r2SCAN meta-GGA run on molybdenum mononitride (P63/mmc, #194), neutral molybdenum vacancy (site 2 of 2), 32-site supercell finished: mean outward shift of the defect site's first shell of neighbours = 0.005 Å, largest shift of a host atom = 0.095 Å
DFT (PBEsol) run on L11 PtAg (R-3m), neutral Pt-on-Ag antisite, 32-atom cell finished: mean outward shift of the defect site's first shell of neighbours = -0.011 Å, largest shift of a host atom = 0.032 Å
r2SCAN meta-GGA run on B19 TiPt, neutral titanium vacancy, 32-site supercell finished: mean outward shift of the defect site's first shell of neighbours = -0.061 Å, largest shift of a host atom = 0.309 Å
r2SCAN meta-GGA run on dipotassium monofluorophosphate (Pnma, #62), neutral potassium vacancy (7-fold site), 28-site supercell finished: mean outward shift of the defect site's first shell of neighbours = 0.089 Å, largest shift of a host atom = 0.328 Å
DFT (PBEsol) run on lead metastannate (R3c, #161), neutral tin on the lead site, 30-site supercell finished: mean outward shift of the defect site's first shell of neighbours = -0.038 Å, largest shift of a host atom = 0.055 Å
DFT (PBEsol) run on ScIn2AlO6 (R3), neutral In vacancy (site 2 of 2), 40-atom cell finished: mean outward shift of the defect site's first shell of neighbours = 0.175 Å, largest shift of a host atom = 0.213 Å
DFT (PBE) run on Ge2N2O (Cm), neutral O vacancy, 30-atom cell finished: mean outward shift of the defect site's first shell of neighbours = -0.265 Å, largest shift of a host atom = 0.294 Å
PBE+D3(BJ) run on HfTiTe4 (P-3m1), neutral Te vacancy (next to 3 Hf), 24-atom cell finished: mean outward shift of the defect site's first shell of neighbours = -0.044 Å, largest shift of a host atom = 0.084 Å
rVV10 run on TaWSe3Te (P3m1, #156), neutral tellurium on the tantalum site, 24-site supercell finished: mean outward shift of the defect site's first shell of neighbours = 0.181 Å, largest shift of a host atom = 0.235 Å
r2SCAN+rVV10 run on ScGeBi3Te7 (P3m1, #156), neutral tellurium vacancy (site 7 of 7), 36-site supercell finished: mean outward shift of the defect site's first shell of neighbours = 0.281 Å, largest shift of a host atom = 0.287 Å
DFT (PBE) run on ZrSiC2 (R3m, #160), neutral silicon vacancy, 28-site supercell finished: mean outward shift of the defect site's first shell of neighbours = 0.468 Å, largest shift of a host atom = 0.558 Å
DFT (PBE) run on CdZn2In2O6 (R3m, #160), neutral indium on the cadmium site, 44-site supercell finished: mean outward shift of the defect site's first shell of neighbours = -0.095 Å, largest shift of a host atom = 0.242 Å
DFT (PBEsol) run on TaSi4C5 (P3m1, #156), neutral silicon vacancy (site 1 of 4), 40-site supercell finished: mean outward shift of the defect site's first shell of neighbours = 0.251 Å, largest shift of a host atom = 0.275 Å
DFT (PBE) run on monoclinic barium bismuth oxide (C2/m, #12), neutral bismuth vacancy (site 1 of 2), 30-site supercell finished: mean outward shift of the defect site's first shell of neighbours = 0.110 Å, largest shift of a host atom = 0.310 Å
DFT (PBEsol) run on ordered GaP0.5As0.5 (R3m, #160), neutral gallium on the phosphorus site (site 1 of 2), 32-site supercell finished: mean outward shift of the defect site's first shell of neighbours = 0.066 Å, largest shift of a host atom = 0.076 Å
DFT (PBEsol) run on AlB4N3P2 (Cm, #8), neutral nitrogen vacancy (site 2 of 3), 30-site supercell finished: mean outward shift of the defect site's first shell of neighbours = 0.271 Å, largest shift of a host atom = 1.307 Å
DFT (PBE) run on ordered Si0.125Ge0.875 (Cm, #8), neutral germanium vacancy (site 5 of 7), 32-site supercell finished: mean outward shift of the defect site's first shell of neighbours = -0.142 Å, largest shift of a host atom = 0.390 Å
r2SCAN meta-GGA run on chalcopyrite beryllium silicon nitride, neutral beryllium on the silicon site, 32-site supercell finished: mean outward shift of the defect site's first shell of neighbours = 0.029 Å, largest shift of a host atom = 0.048 Å
PBE+D3(BJ) run on HfZrS3Se (P3m1, #156), neutral sulfur vacancy (site 3 of 6), 36-site supercell finished: mean outward shift of the defect site's first shell of neighbours = 0.285 Å, largest shift of a host atom = 0.300 Å
r2SCAN meta-GGA run on Ga2Al2N3Sb (Pm, #6), neutral gallium vacancy (next to 1 N), 32-site supercell finished: mean outward shift of the defect site's first shell of neighbours = 0.069 Å, largest shift of a host atom = 0.101 Å
DFT (PBEsol) run on chalcopyrite LiInTe2 (I-42d), neutral Te-on-In antisite, 32-atom cell finished: mean outward shift of the defect site's first shell of neighbours = 0.266 Å, largest shift of a host atom = 0.359 Å
DFT (PBE) run on potassium tetrabromoplatinate (P4/mmm, #123), neutral platinum on the bromine site, biaxial ε_∥ = +2.4%, (001) plane in the ordered lattice's basis, cell size 28 atoms finished: mean outward shift of the defect site's first shell of neighbours = -0.077 Å, largest shift of a host atom = 0.077 Å
r2SCAN meta-GGA run on Mn2CoAl (F-43m, #216), neutral aluminum on the cobalt site, 32-site supercell finished: mean outward shift of the defect site's first shell of neighbours = 0.111 Å, largest shift of a host atom = 0.123 Å
r2SCAN meta-GGA run on Ga2AlP2As (P3m1), neutral As vacancy, 24-atom cell finished: mean outward shift of the defect site's first shell of neighbours = -0.151 Å, largest shift of a host atom = 0.283 Å
DFT (PBEsol) run on MgCdSSe (Pmm2, #25), neutral magnesium on the cadmium site, 32-site supercell finished: mean outward shift of the defect site's first shell of neighbours = -0.062 Å, largest shift of a host atom = 0.067 Å
PBE+D3(BJ) run on W4Se5S3 (Cm), neutral S vacancy (site 3 of 3), 24-atom cell finished: mean outward shift of the defect site's first shell of neighbours = -0.051 Å, largest shift of a host atom = 0.095 Å
DFT (PBE) run on α-trimagnesium diantimonide, neutral antimony vacancy, 30-site supercell finished: mean outward shift of the defect site's first shell of neighbours = -0.122 Å, largest shift of a host atom = 0.482 Å
DFT (PBE) run on ordered W0.5Mo0.5Ru3 (P-6m2, #187), neutral ruthenium vacancy (site 2 of 2), 24-site supercell finished: mean outward shift of the defect site's first shell of neighbours = -0.013 Å, largest shift of a host atom = 0.051 Å
DFT (PBEsol) run on 3C-gallium(III) phosphide, neutral phosphorus vacancy, 32-site supercell finished: mean outward shift of the defect site's first shell of neighbours = -0.190 Å, largest shift of a host atom = 0.190 Å
DFT (PBEsol) run on Al3V3N8 (Pm), neutral N vacancy (site 5 of 8), 28-atom cell finished: mean outward shift of the defect site's first shell of neighbours = 0.010 Å, largest shift of a host atom = 0.209 Å
DFT (PBEsol) run on ordered Sc0.5In0.5N (R-3m, #166), neutral scandium vacancy, 28-site supercell finished: mean outward shift of the defect site's first shell of neighbours = 0.172 Å, largest shift of a host atom = 0.173 Å
DFT (PBEsol) run on Ga5AlN3P3 (P3m1, #156), neutral gallium vacancy (site 3 of 5), 48-site supercell finished: mean outward shift of the defect site's first shell of neighbours = 0.100 Å, largest shift of a host atom = 0.280 Å